DFT-r2SCAN predicts that N on C's site next to O on C's site in 4H-SiC (P63mc) (on the hexagonal site of C and the quasi-cubic site of C, net spin 1 μB at charge 0 and 0 μB at charge -1, in a metastable form at charge -1) (remark: one charge is never the lowest (negative U); one charge would lose its carrier to a band; this method missed its lab check) has a (0/1-) charge transition level above the VBM of 2.69 eV and a (0/1-) charge transition level below the CBM of -0.09 eV. DFT-HSE06 predicts that Au_i in ordered Hf0.5Zr0.5O2 (Cmmm) (remark: a lower state may be missing; spin-orbit coupling matters here, and is left out; the carriers may be the host's own; less sure for a partly filled d or f shell; an unsure finite-size correction; the host's gap may be too narrow; this method missed its lab check) has a (5+/3+) charge transition level above the VBM of 0.70 eV and a (5+/3+) charge transition level below the CBM of 4.65 eV.